formula  space group  theory  result  expt.
KLiNi6Sb2O12  C2/m  r²SCAN+U  crystallographic density Dx 5.17 g/cm^3; E_compound − E_competing phases 42 meV per atom  -
MgPtO₂(OH)₂  C2/c  r2SCAN  crystallographic density Dx 6.19 g/cm^3; E_compound − E_competing phases -44 meV per atom; cohesive energy Ec 4.38 eV atom⁻¹  -
Al₅As₃S₃  P2₁  r²SCAN+rVV10  crystallographic density Dx 3.04 g/cm^3; E_compound − E_competing phases 34 meV per atom; cohesive energy Ec 4.25 eV atom⁻¹  -
Hg5Cd5Se4S6  P2  r²SCAN+rVV10  crystallographic density Dx 6.47 g/cm^3; E_compound − E_competing phases 39 meV per atom; cohesive energy Ec 2.46 eV atom⁻¹  -
BaCa₂Sn₃  Cmcm  r2SCAN  crystallographic density Dx 4.75 g/cm^3; cohesive energy Ec 3.42 eV atom⁻¹; DOS at the Fermi level 0.392 per eV per atom  -
CrNb₄S₄  I4/m  r2SCAN  crystallographic density Dx 6.14 g/cm^3; E_compound − E_competing phases 102 meV per atom; cohesive energy Ec 5.48 eV atom⁻¹; DOS at the Fermi level 0.41 per eV per atom  -
Ba2Sc8Pd6CuSb8S2  P-4m2  r2SCAN  crystallographic density Dx 6.31 g/cm^3; cohesive energy Ec 4.60 eV atom⁻¹; DOS at the Fermi level 0.193 per eV per atom  -
SrBi₁₂Sc₁₀HfO₃₆  P1  r²SCANh  crystallographic density Dx 7.55 g/cm^3; E_compound − E_competing phases 43 meV per atom  -
Sr₂Ge₅N₈  Pmn2₁  PBEsol  crystallographic density Dx 5.17 g/cm^3  -
gurimite (barium orthovanadate)  -  r²SCAN+U  crystallographic density Dx 5.16 g/cm^3; E_compound − E_competing phases -140 meV per atom  density = 5.2 g/cm³ (Sr3(PO4)2 type, single crystal, X-ray density, X-ray diffraction)
RbAlTiO₄  Pna2₁  r2SCAN  crystallographic density Dx 3.13 g/cm^3; E_compound − E_competing phases 0 meV per atom; cohesive energy Ec 5.97 eV atom⁻¹  -
Pt₂TlSi  Pmmn  PBEsol  crystallographic density Dx 14.23 g/cm^3; E_compound − E_competing phases 77 meV per atom; DOS at the Fermi level 0.34 per eV per atom  -
Na₂HfO₃ (sodium hafnate)  R-3  r²SCAN+rVV10  crystallographic density Dx 6.12 g/cm^3; cohesive energy Ec 5.72 eV atom⁻¹  -
InHf4N3  P63/mmc  r2SCAN  crystallographic density Dx 12.79 g/cm^3; E_compound − E_competing phases 6 meV per atom; cohesive energy Ec 6.80 eV atom⁻¹; DOS at the Fermi level 0.22 per eV per atom  -
ZnGeO3  P-31c  r2SCAN  crystallographic density Dx 6.19 g/cm^3; cohesive energy Ec 4.51 eV atom⁻¹  -
Rb₅YBi₄Te₂Se₈  R-3m  r²SCAN+rVV10  crystallographic density Dx 5.68 g/cm^3; E_compound − E_competing phases 44 meV per atom; cohesive energy Ec 3.31 eV atom⁻¹  -